First-principles data

With OFR2, we obtain for the neutral arsenic vacancy in AsPSb2Zr4 [No. 164] (32-atom cell, μ_i = μ_i(pure element)) (remark: doubtful: it includes the strain energy of another functional's geometry) a ΔE_f of 4.54 eV.
With DFT-PBEsol, we obtain for In4AlGaP2Bi4 [C222] an atomic volume of 31.4 Å³/atom.